Q: What does r2SCAN+rVV10 give for LaSnTe in I4/mmm, tetragonal?
A: The average Bader volume of La is 23.1 Å3, the average Bader volume of Sn is 32.7 Å3 and the average Bader volume of Te is 38.5 Å3.

Q: What does r2SCAN meta-GGA give for Sc2AgGa9 in P4/mmm, tetragonal?
A: The average Bader volume of Sc is 11.4 Å3, the average Bader volume of Ag is 17.9 Å3 and the average Bader volume of Ga is 18.3 Å3.

Task: estimate the r2SCAN meta-GGA result for Li2PdP2O7 in Imma.
Answer: average Bader volume of Li 3.3 Å3, average Bader volume of Pd 17.3 Å3, average Bader volume of P 2.8 Å3 and average Bader volume of O 16.7 Å3

Q: What does r2SCAN+rVV10 give for Zn2AuTe3 in Cc, monoclinic?
A: The average Bader volume of Zn is 16.9 Å3, the average Bader volume of Au is 28.1 Å3 and the average Bader volume of Te is 36.3 Å3.

Task: estimate the r2SCAN meta-GGA result for ScCoBN in P4/nmm, tetragonal.
Answer: average Bader volume of Sc 9.1 Å3, average Bader volume of Co 11.0 Å3, average Bader volume of B 6.2 Å3 and average Bader volume of N 13.4 Å3

Task: estimate the r2SCAN meta-GGA result for CsPO2N2H4 in P43212, tetragonal.
Answer: average Bader volume of Cs 34.4 Å3, average Bader volume of P 3.2 Å3, average Bader volume of O 18.5 Å3, average Bader volume of N 17.0 Å3 and average Bader volume of H 3.2 Å3

Q: What does r2SCAN meta-GGA give for Ca6Mg3Ag in P21/m, monoclinic?
A: The average Bader volume of Ca is 19.6 Å3, the average Bader volume of Mg is 51.5 Å3 and the average Bader volume of Ag is 50.9 Å3.

Q: What does r2SCAN+rVV10 give for CsMnZr6I14 in Cmce, orthorhombic?
A: The average Bader volume of Cs is 39.8 Å3, the average Bader volume of Mn is 23.3 Å3, the average Bader volume of Zr is 15.6 Å3 and the average Bader volume of I is 43.5 Å3.

Task: estimate the r2SCAN+U result for HfVSi2O7 in C2, monoclinic.
Answer: average Bader volume of Hf 10.4 Å3, average Bader volume of V 11.3 Å3, average Bader volume of Si 2.7 Å3 and average Bader volume of O 14.5 Å3

Q: What does r2SCAN meta-GGA give for NbMn2Rh3 in Cmmm, orthorhombic?
A: The average Bader volume of Nb is 12.5 Å3, the average Bader volume of Mn is 11.0 Å3 and the average Bader volume of Rh is 18.1 Å3.

Task: estimate the r2SCAN meta-GGA result for Mg3ZnSn2 in Ibam.
Answer: average Bader volume of Mg 7.9 Å3, average Bader volume of Zn 20.1 Å3 and average Bader volume of Sn 46.1 Å3

Q: What does r2SCAN meta-GGA give for SrMgPd in Pnma, orthorhombic?
A: The average Bader volume of Sr is 20.8 Å3, the average Bader volume of Mg is 10.6 Å3 and the average Bader volume of Pd is 43.5 Å3.

Q: What does r2SCAN meta-GGA give for Sr5(O2)(PO4)3 in P63/m, hexagonal?
A: The average Bader volume of Sr is 16.4 Å3, the average Bader volume of P is 2.8 Å3 and the average Bader volume of O is 15.0 Å3.

Task: estimate the r2SCAN meta-GGA result for MoNi14Ga in P4/mmm, tetragonal.
Answer: average Bader volume of Mo 12.7 Å3, average Bader volume of Ni 10.8 Å3 and average Bader volume of Ga 10.8 Å3

Q: What does r2SCAN+U give for UB4O8 in C2/c, monoclinic?
A: The average Bader volume of U is 16.3 Å3, the average Bader volume of B is 1.1 Å3 and the average Bader volume of O is 11.3 Å3.

Task: estimate the r2SCAN+U result for Nb2VO6 in P42/mnm, tetragonal.
Answer: average Bader volume of Nb 9.1 Å3, average Bader volume of V 9.3 Å3 and average Bader volume of O 12.8 Å3